DFT results

wurtzite GaN co-doped with Li (4.17% of cation sites) and Nb (4.17% of cation sites), zero external stress, single Ga44Li2Nb2N48 SQS cell, lowest-lying free (unconstrained) switching path found, 48-f.u. cell by r2SCAN meta-GGA (remark: not checked against measurements) -> barrier height for polarization switching 106.0 meV per formula unit
disilicon dinitride oxide (Si2N2O) in Cmc21, interstitial aluminum diffusion, path: the lowest for long-range travel along one line, charge +3 by r2SCAN meta-GGA (remark: it may have changed its form; not checked against measurements) -> E_m at +2% biaxial (001) in-plane strain 0.466 eV
GeH(GeH3)(SiH3)-GeH3 SiGe cluster model with its Ge-Ge bond oxidized by peroxyacetic acid in aqueous solution, +3 explicit H2O, 1 M etchant, 1-step oxidation by PBE0-D3(BJ)/SMD//B3LYP-D4 (remark: this method missed its lab check) -> relative Gibbs energy of the TS referenced to separated reactants (2 Ge-O bonds formed, Ge-Ge bond broken, O-O bond broken, H transferred, 25 °C) 129.8 kJ/mol
copper dialuminide (CuAl2) in I4/mcm, S randomly substituted for Al, Al-site fraction 4%, overall site fraction 2.9/100 by r2SCAN on PBEsol geometries (remark: many defects may have changed form on relaxing) -> approximate Cu share of the projected DOS at the Fermi level 54 %, approximate Al share of the projected DOS at the Fermi level 43 %, approximate S share of the projected DOS at the Fermi level 4 %
single H substituting for one O in amorphous In–W oxide of composition In:W = 14:1 by DD-PBE0 (remark: a learned potential made the glass; not checked against measurements; only 4 of 12 sites gave a value; in r2SCAN it would probably ionise first at some sites) -> standard deviation over sites of the lowest single-hop barrier (charge +1, the O about the H rearrange) 0.16 eV
Mn-doped InGaZnO4 (R3m, 11.1% of In sites substituted, 1.4×10²¹ cm⁻³), Ga and Zn ordered into separate layers, periodic impurities in the neutral charge state, lattice vectors from r2SCAN before doping, SOC off by LAK on r2SCAN geometries (remark: not checked against measurements) -> mean energy of the minority-spin Mn d level in the conduction band relative to the VBM 4.34 eV, E_min − E_VBM of the minority-spin Mn d level in the conduction band 3.72 eV, maximum energy of the minority-spin Mn d level within the conduction band above the VBM 5.60 eV, occupancy of the minority-spin Mn d level in the conduction band 0.0 %, share on Mn of the minority-spin Mn d level in the conduction band 71 %
clean mixed-dimer 2×4 reconstruction of GaP(001), reaction AsH2C(CH3)3(g) → AsHC(CH3)3* + H* (dissociative adsorption; AsHC(CH3)3 goes to the Ga atom and H to the P atom) at the two atoms of one dimer (bare Ga and bare P), lateral cell size 2.36 nm² by r2SCAN+rVV10 (remark: its k-points omit Γ, so the gap may be too wide) -> calculated initial band gap E_g of the thin slab with its surface states 1.48 eV, calculated thin-slab E_g at the TS including surface states 1.43 eV, calculated band gap E_g of the thin slab with its surface states in the product-adsorbed configuration 1.46 eV
zinc at the Σ3 (112)[1-10] symmetric tilt grain boundary in fcc rhodium, one impurity atom per 0.71 nm² by RPBE (remark: only its sign in r2SCAN was checked against measurements) -> free-surface minus interface segregation energy per solute atom (Rice-Wang, negative = embrittling), with the solute at its as-cleaved surface site -0.44 eV
Mo(C6H6)(CO)3* → Mo(cyclo[CCHCHCHCHCH])(CO)3* + H* on NH-precovered Mo(110) (9.1 NH/nm²), lateral cell area: 1.75 nm² by optB88-vdW//rev-vdW-DF2 (remark: the same calculation in rev-vdW-DF2 missed its lab check on clean surfaces' barriers; the barrier may be too high, as the path starts above the reactants' lowest state; counts from the reactant's rearranged layer; the top may be too high, as its layer is in a higher form than the reactant's) -> apparent activation energy relative to the gas-phase reactant -1.99 eV
amorphous Ga-Zn-O with Ga:Zn = 1:2, Zn atom (bonded to 4 O at 1.95 to 2.11 Å), undefected host, quenched structure no. 5 by r2SCAN with semicore states (remark: such values missed their lab check; a learned potential made the glass) -> zinc-67 quadrupolar coupling C_Q 21.0 MHz
pristine Ir(111), Cl atom (in Cl4W; bonded to W, and to Ir of the surface; one of 3 alike) of the adsorbed product of the step WCl5 → WCl4* + Cl*, adsorbed at an areal density of 0.98/nm² by r2SCAN ΔSCF on r2SCAN+rVV10 geometries (remark: its lab check passed, but had no case like this; the product may have lower forms) -> Cl 2p3/2 core-level binding energy relative to E_F (calibrated against one experimental peak) 198.55 eV
aqueous H2O2 + In(NH2)2(NH3)(NHIn(NH2)2(NH3)) reaction that gives In(NH2)2(NH3)(OOH) + In(NH2)3(NH3), un-ionized molecules at 1 M in pure water, without explicit solvation by PBE0-D3(BJ)/SMD//B3LYP-D4 (remark: checked against only a few measurements) -> free energy of reaction ΔG_r (T = 25 °C) -16.3 kJ/mol
orthorhombic (Pca2_1) ZrO2(001) ferroelectric capacitor with N-terminated MoN(0001) electrodes at zero bias, 8 cation layers, mismatch taken up by straining the NiAs-type MoN, abrupt interfaces, no domain walls, P = 0 taken at cubic fluorite by self-consistent HSE06 on r2SCAN+rVV10 geometries (remark: the same calculation in HSE06 missed its lab check; the electrode is strained by up to 7.6%; an electrode reconstructed; a hybrid is unreliable in the metal) -> hole Schottky barrier height with polarization pointing toward the interface 1.53 eV
MoSi2 in I4/mmm, free-standing 2.94 nm thick (110) film, 13 atomic layers, with 5.6 O atoms/nm² adsorbed in an ordered layer on the top face by r2SCAN meta-GGA -> adsorbate height h_O measured from the film's topmost atom 1.17 Å, d_min(O_ads–Si) 1.81 Å, d_min(O_ads–Mo) 2.21 Å
hydroxylated monoclinic HfO2(-111) surface (2.3 terminal OH/nm², 2.3 bridging OH/nm²), surface Hf atom (bonded to 6 O, and to N of the adsorbate; 1.8 Å below the adsorbate-free surface's top heavy atom) beside the adsorbed product of the step O-H* + O-Sn(NMe2)3* → (O)2Sn(NMe2)2* + HNMe2 (earlier: Sn(NMe2)4 binds at O-H and loses NMe2 as HNMe2), adsorbed at an areal density of 0.76/nm² by r2SCAN on r2SCAN+rVV10 geometries (remark: the product may have lower forms) -> ground-state partial charge on Hf from Bader analysis 2.65 e, atoms-in-molecules (AIM) charge on Hf with the core vacancy present and its charge counted 2.77 e
a-In–Ga–Zn–O with cation ratio In:Ga:Zn = 3:2:1, O atom (of a hydroxyl; neighbours Zn at 1.93 Å (which has 4 O), Zn at 1.94 Å (4 O); H at 0.983 Å; 0.98 Å from the defect) at interstitial H (charge +1; as a hydroxyl; nearest metals Zn at 2.4 Å, Ga at 2.5 Å, Zn at 2.5 Å, In at 2.9 Å and In at 3.1 Å) by r2SCAN with half a core hole (remark: such values missed their lab check; a learned potential made the glass) -> oxygen K-edge absorption threshold shift ΔE relative to the same atom in the absence of the defect 1.52 eV, O K-edge XAS centroid shift vs. the same atom in the defect-free structure 1.26 eV